Computed values

According to Slack's formula on r2SCAN's elastic constants, Ca7NiMo8O32 [P1] has a phonon thermal conductivity at T = 300 K (Slack model) of 1.4 W m⁻¹ K⁻¹.
According to Slack's formula on r2SCAN's elastic constants, Lu2ZrO5 [No. 63] has a phonon thermal conductivity at T = 300 K (Slack model) of 3.3 W m⁻¹ K⁻¹.
At the Slack's formula on r2SCAN's elastic constants level, NaCuZrSe3 [No. 62] shows a phonon thermal conductivity at T = 300 K (Slack model) of 0.7 W m⁻¹ K⁻¹.
According to Slack's formula on r2SCAN's elastic constants, zircon-type ScVO4 [I41/amd] has a phonon thermal conductivity at T = 300 K (Slack model) of 2.8 W m⁻¹ K⁻¹.
At the Slack's formula on r2SCAN+U's elastic constants level, Mo2O3 [No. 167] shows a phonon thermal conductivity at T = 300 K (Slack model) of 3.5 W m⁻¹ K⁻¹.
At the Slack's formula on r2SCAN's elastic constants level, Cs12Pb11ZnBr24Cl12 [P1] shows a phonon thermal conductivity at T = 300 K (Slack model) of 0.1 W m⁻¹ K⁻¹.
According to Slack's formula on r2SCAN+U's elastic constants, Na12Co4NbO4(CO3)4(PO4)3 [No. 1] has a phonon thermal conductivity at T = 300 K (Slack model) of 0.5 W m⁻¹ K⁻¹.
In the lab, BaWO4 (I41/a) shows a thermal conductivity of 3 W/(m K) (single crystal, 298 K). According to Slack's formula on r2SCAN's elastic constants, scheelite-type BaWO4 [I41/a] has a phonon thermal conductivity at T = 300 K (Slack model) of 1.6 W m⁻¹ K⁻¹.